DFT results

According to HSE06 on r2SCAN geometries, an H atom (neighbours Zn at 1.85 Å (which has 4 O); nearest O at 2.37 and 2.59 Å) with the most spin in its sphere at interstitial H (charge 0; as H on metal; nearest metals Zn at 1.9 Å, In at 2.7 Å, Ga at 2.9 Å, Ga at 3.2 Å and In at 3.2 Å) in amorphous InGaZnO4 (remark: a learned potential made the glass; the structure isn't a minimum in HSE06; this form is never the stable one in HSE06) has a ¹H isotropic hyperfine coupling constant of 1153 MHz, a principal hyperfine parameter A$_{ii}$ of ¹H (smallest in magnitude) of 1148 MHz, an intermediate-magnitude principal value of the ¹H hyperfine tensor of 1155 MHz and a largest-magnitude eigenvalue of the ¹H hyperfine matrix of 1156 MHz.
According to HSE06 on r2SCAN geometries, an H atom (neighbours Ga at 1.61 Å (which has 3 O); nearest O at 2.63 and 2.90 Å) at an O vacancy holding one H (charge 0; as H on metal; the missing O was bonded to 1 In, 1 Ga and 2 Zn; nearest metals Ga at 1.8 Å, Zn at 2.3 Å, In at 2.5 Å, Zn at 2.5 Å and Ga at 3.4 Å) in non-crystalline In–Ga–Zn oxide with [In]:[Ga]:[Zn] = 1:1:2 (remark: not checked against measurements; a learned potential made the glass; this form is never the stable one in HSE06) has a ¹H isotropic hyperfine coupling constant of 39.9 MHz, a principal hyperfine parameter A$_{ii}$ of ¹H (smallest in magnitude) of 32.2 MHz, an intermediate-magnitude principal value of the ¹H hyperfine tensor of 32.8 MHz and a largest-magnitude eigenvalue of the ¹H hyperfine matrix of 54.7 MHz.
At the HSE06 on r2SCAN geometries level, an H atom (neighbours Ga at 1.71 Å (which has 3 O), Ga at 1.74 Å (4 O); nearest O at 2.50 and 2.58 Å) at an O vacancy holding one H (charge 0; as H on metal; the missing O was bonded to 3 Ga; nearest metals Ga at 1.8 Å, Ga at 1.8 Å, Ga at 1.9 Å, Ga at 3.1 Å and Ga at 3.7 Å) in amorphous Ga2O3 (remark: not checked against measurements; a learned potential made the glass; this form is never the stable one in HSE06) shows a ¹H isotropic hyperfine coupling constant of -0.7 MHz, a principal hyperfine parameter A$_{ii}$ of ¹H (smallest in magnitude) of 1.7 MHz, an intermediate-magnitude principal value of the ¹H hyperfine tensor of -1.8 MHz and a largest-magnitude eigenvalue of the ¹H hyperfine matrix of -2.1 MHz.
At the HSE06 on r2SCAN geometries level, an H atom (neighbours Zn at 1.69 Å (which has 4 O), Zn at 1.73 Å (3 O); nearest O at 2.31 and 2.50 Å) at interstitial H (charge 0; as H on metal; nearest metals Zn at 1.7 Å, Zn at 1.7 Å, Zn at 2.4 Å, Zn at 2.7 Å and Zn at 2.8 Å) in amorphous In-Zn-O with In:Zn = 1:5 (remark: a learned potential made the glass; this form is never the stable one in HSE06) shows a ¹H isotropic hyperfine coupling constant of 693 MHz, a principal hyperfine parameter A$_{ii}$ of ¹H (smallest in magnitude) of 692 MHz, an intermediate-magnitude principal value of the ¹H hyperfine tensor of 693 MHz and a largest-magnitude eigenvalue of the ¹H hyperfine matrix of 695 MHz.
According to HSE06 on r2SCAN geometries, an H atom (neighbours Ga at 1.57 Å (which has 3 O), Zn at 1.93 Å (4 O); nearest O at 2.43 and 2.63 Å) at an O vacancy holding one H (charge 0; as H on metal; the missing O was bonded to 1 Ga and 3 Zn; nearest metals Zn at 1.7 Å, Ga at 1.8 Å, Zn at 2.0 Å, In at 3.2 Å and Ga at 3.5 Å) in non-crystalline In–Ga–Zn oxide with [In]:[Ga]:[Zn] = 3:2:1 (remark: not checked against measurements; a learned potential made the glass; this form is never the stable one in HSE06) has a ¹H isotropic hyperfine coupling constant of 3.7 MHz, a principal hyperfine parameter A$_{ii}$ of ¹H (smallest in magnitude) of 2.5 MHz, an intermediate-magnitude principal value of the ¹H hyperfine tensor of 2.8 MHz and a largest-magnitude eigenvalue of the ¹H hyperfine matrix of 5.8 MHz.
At the HSE06 on r2SCAN geometries level, an H atom (neighbours Ga at 1.59 Å (which has 3 O), Ga at 1.86 Å (3 O); nearest O at 2.35 and 2.47 Å) at an O vacancy holding one H (charge 0; as H on metal; the missing O was bonded to 3 Ga; nearest metals Ga at 1.8 Å, Ga at 1.9 Å, Ga at 2.3 Å, Ga at 2.9 Å and Ga at 3.3 Å) in amorphous Ga-Zn-O with Ga:Zn = 5:1 (remark: not checked against measurements; a learned potential made the glass; this form is never the stable one in HSE06) shows a ¹H isotropic hyperfine coupling constant of -1.1 MHz, a principal hyperfine parameter A$_{ii}$ of ¹H (smallest in magnitude) of 1.7 MHz, an intermediate-magnitude principal value of the ¹H hyperfine tensor of -2.2 MHz and a largest-magnitude eigenvalue of the ¹H hyperfine matrix of -2.7 MHz.
At the LAK on r2SCAN geometries level, an H atom (neighbours Ga at 2.06 Å (which has 4 O); nearest O at 2.21 and 2.46 Å; H at 2.20 Å) with the most spin in its sphere at an O vacancy holding two H (charge +1; as two H on metals; the missing O was bonded to 1 In and 3 Ga; nearest metals Ga at 2.1 Å, Ga at 2.3 Å, In at 2.3 Å, Ga at 2.9 Å and In at 3.6 Å) in amorphous In-Ga oxide (In:Ga = 1:5) (remark: a learned potential made the glass; the structure isn't a minimum in HSE06; this form is never the stable one in HSE06) shows a ¹H isotropic hyperfine coupling constant of 1201 MHz, a principal hyperfine parameter A$_{ii}$ of ¹H (smallest in magnitude) of 1193 MHz, an intermediate-magnitude principal value of the ¹H hyperfine tensor of 1199 MHz and a largest-magnitude eigenvalue of the ¹H hyperfine matrix of 1210 MHz.
According to HSE06 on r2SCAN geometries, an H atom (neighbours Ga at 1.70 Å (which has 3 O), Ga at 1.73 Å (3 O); nearest O at 2.65 and 2.68 Å) at an O vacancy holding one H (charge 0; as H on metal; the missing O was bonded to 2 Ga and 1 Zn; nearest metals Ga at 1.9 Å, Ga at 2.0 Å, Ga at 2.5 Å, Zn at 2.5 Å and Zn at 3.1 Å) in amorphous Ga-Zn-O with Ga:Zn = 1:5 (remark: not checked against measurements; a learned potential made the glass; this form is never the stable one in HSE06) has a ¹H isotropic hyperfine coupling constant of 20 MHz, a principal hyperfine parameter A$_{ii}$ of ¹H (smallest in magnitude) of 16.4 MHz, an intermediate-magnitude principal value of the ¹H hyperfine tensor of 17.4 MHz and a largest-magnitude eigenvalue of the ¹H hyperfine matrix of 26.1 MHz.
According to r2SCAN, an H atom (neighbours In at 2.21 Å (which has 5 O); nearest O at 2.60 and 2.63 Å; H at 0.843 Å) at an O vacancy holding two H (charge +1; as H2; the missing O was bonded to 3 Ga; nearest metals Ga at 1.8 Å, Ga at 2.2 Å, Ga at 2.3 Å, Ga at 3.3 Å and In at 3.4 Å) in amorphous In-Ga-O with In:Ga = 1:1 (remark: not checked against measurements; a learned potential made the glass; it may ionize in a larger cell; this form is never the stable one in HSE06) has a ¹H isotropic hyperfine coupling constant of 174 MHz, a principal hyperfine parameter A$_{ii}$ of ¹H (smallest in magnitude) of 166 MHz, an intermediate-magnitude principal value of the ¹H hyperfine tensor of 167 MHz and a largest-magnitude eigenvalue of the ¹H hyperfine matrix of 189 MHz.
At the r2SCAN level, an H atom (neighbours Zn at 1.74 Å (which has 3 O), Zn at 1.85 Å (4 O), In at 2.04 Å (4 O); nearest O at 2.58 and 2.65 Å) at an O vacancy holding one H (charge 0; as H on metal; the missing O was bonded to 1 In and 2 Zn; nearest metals Zn at 1.8 Å, Zn at 2.0 Å, In at 2.1 Å, In at 3.2 Å and Zn at 3.3 Å) in amorphous In-Zn-O with In:Zn = 1:2 (remark: not checked against measurements; a learned potential made the glass; it may ionize in a larger cell; this form is never the stable one in HSE06) shows a ¹H isotropic hyperfine coupling constant of 16.2 MHz, a principal hyperfine parameter A$_{ii}$ of ¹H (smallest in magnitude) of 15.1 MHz, an intermediate-magnitude principal value of the ¹H hyperfine tensor of 15.5 MHz and a largest-magnitude eigenvalue of the ¹H hyperfine matrix of 18.2 MHz.
According to LAK on r2SCAN geometries, an H atom (neighbours Zn at 1.80 Å (which has 4 O), In at 2.04 Å (5 O); nearest O at 2.31 and 2.46 Å) at interstitial H (charge 0; as H on metal; nearest metals Zn at 1.8 Å, In at 2.0 Å, Zn at 3.1 Å, In at 3.1 Å and Zn at 3.1 Å) in amorphous In-Ga-Zn oxide (In:Ga:Zn = 4:2:3) (remark: a learned potential made the glass; the structure isn't a minimum in HSE06; this form is never the stable one in HSE06) has a ¹H isotropic hyperfine coupling constant of 568 MHz, a principal hyperfine parameter A$_{ii}$ of ¹H (smallest in magnitude) of 566 MHz, an intermediate-magnitude principal value of the ¹H hyperfine tensor of 566 MHz and a largest-magnitude eigenvalue of the ¹H hyperfine matrix of 573 MHz.
According to HSE06 on r2SCAN geometries, an H atom (neighbours Ga at 1.57 Å (which has 4 O); nearest O at 2.47 and 2.63 Å) at an O vacancy holding one H (charge 0; as H on metal; the missing O was bonded to 2 Ga; nearest metals Ga at 1.8 Å, Ga at 2.5 Å, Zn at 2.7 Å, Ga at 2.8 Å and Zn at 3.0 Å) in non-crystalline In–Ga–Zn oxide with [In]:[Ga]:[Zn] = 1:4:1 (remark: not checked against measurements; a learned potential made the glass; this form is never the stable one in HSE06) has a ¹H isotropic hyperfine coupling constant of 6.4 MHz, a principal hyperfine parameter A$_{ii}$ of ¹H (smallest in magnitude) of 4.8 MHz, an intermediate-magnitude principal value of the ¹H hyperfine tensor of 5.0 MHz and a largest-magnitude eigenvalue of the ¹H hyperfine matrix of 9.3 MHz.
At the r2SCAN level, an H atom (neighbours Zn at 1.66 Å (which has 3 O), Zn at 1.70 Å (3 O); nearest O at 2.62 and 2.67 Å) at an O vacancy holding one H (charge 0; as H on metal; the missing O was bonded to 4 Zn; nearest metals Zn at 1.7 Å, Zn at 2.0 Å, Zn at 2.3 Å, Zn at 2.7 Å and Zn at 3.2 Å) in amorphous Ga-Zn oxide (Ga:Zn = 1:2) (remark: not checked against measurements; a learned potential made the glass; it may ionize in a larger cell; this form is never the stable one in HSE06) shows a ¹H isotropic hyperfine coupling constant of 5.5 MHz, a principal hyperfine parameter A$_{ii}$ of ¹H (smallest in magnitude) of 4.4 MHz, an intermediate-magnitude principal value of the ¹H hyperfine tensor of 4.6 MHz and a largest-magnitude eigenvalue of the ¹H hyperfine matrix of 7.6 MHz.
At the LAK on r2SCAN geometries level, an H atom (neighbours Zn at 1.67 Å (which has 3 O), Zn at 1.73 Å (4 O); nearest O at 2.38 and 2.52 Å) with the most spin in its sphere at interstitial H (charge 0; as H on metal; nearest metals Zn at 1.7 Å, Zn at 1.7 Å, In at 3.0 Å, Ga at 3.3 Å and Zn at 3.7 Å) in amorphous In-Ga-Zn oxide (In:Ga:Zn = 5:1:6) (remark: a learned potential made the glass; the structure isn't a minimum in HSE06; this form is never the stable one in HSE06) shows a ¹H isotropic hyperfine coupling constant of 525 MHz, a principal hyperfine parameter A$_{ii}$ of ¹H (smallest in magnitude) of 523 MHz, an intermediate-magnitude principal value of the ¹H hyperfine tensor of 524 MHz and a largest-magnitude eigenvalue of the ¹H hyperfine matrix of 528 MHz.
According to LAK on r2SCAN geometries, an H atom (neighbours Ga at 1.77 Å (which has 3 O), Zn at 1.86 Å (3 O), Zn at 2.02 Å (3 O); nearest O at 2.70 and 2.73 Å) at an O vacancy holding one H (charge 0; as H on metal; the missing O was bonded to 1 Ga and 3 Zn; nearest metals Ga at 1.8 Å, Zn at 1.9 Å, Zn at 2.2 Å, Zn at 2.7 Å and Zn at 3.3 Å) in non-crystalline In–Ga–Zn oxide with [In]:[Ga]:[Zn] = 1:3:6 (remark: not checked against measurements; a learned potential made the glass; this form is never the stable one in HSE06) has a ¹H isotropic hyperfine coupling constant of 3.8 MHz, a principal hyperfine parameter A$_{ii}$ of ¹H (smallest in magnitude) of 3.0 MHz, an intermediate-magnitude principal value of the ¹H hyperfine tensor of 3.1 MHz and a largest-magnitude eigenvalue of the ¹H hyperfine matrix of 5.3 MHz.
According to HSE06 on r2SCAN geometries, an H atom (neighbours Zn at 1.76 Å (which has 4 O), Zn at 1.89 Å (4 O); nearest O at 2.27 and 2.30 Å) with the most spin in its sphere at interstitial H (charge 0; as H on metal; nearest metals Zn at 1.8 Å, Zn at 1.9 Å, Ga at 2.5 Å, Ga at 3.2 Å and Zn at 3.5 Å) in amorphous Ga-Zn oxide (Ga:Zn = 1:1) (remark: a learned potential made the glass; the structure isn't a minimum in HSE06; this form is never the stable one in HSE06) has a ¹H isotropic hyperfine coupling constant of 920 MHz, a principal hyperfine parameter A$_{ii}$ of ¹H (smallest in magnitude) of 917 MHz, an intermediate-magnitude principal value of the ¹H hyperfine tensor of 921 MHz and a largest-magnitude eigenvalue of the ¹H hyperfine matrix of 923 MHz.
At the LAK on r2SCAN geometries level, an H atom (neighbours Ga at 1.68 Å (which has 3 O), Ga at 1.74 Å (3 O); nearest O at 2.66 and 2.72 Å) at an O vacancy holding one H (charge 0; as H on metal; the missing O was bonded to 3 Ga; nearest metals Ga at 1.9 Å, Ga at 1.9 Å, Ga at 2.0 Å, Ga at 3.3 Å and Ga at 3.3 Å) in non-crystalline In–Ga–Zn oxide with [In]:[Ga]:[Zn] = 1:3:2 (remark: not checked against measurements; a learned potential made the glass; it may ionize in a larger cell; this form is never the stable one in HSE06) shows a ¹H isotropic hyperfine coupling constant of 24.7 MHz, a principal hyperfine parameter A$_{ii}$ of ¹H (smallest in magnitude) of 11.9 MHz, an intermediate-magnitude principal value of the ¹H hyperfine tensor of 13.8 MHz and a largest-magnitude eigenvalue of the ¹H hyperfine matrix of 48.4 MHz.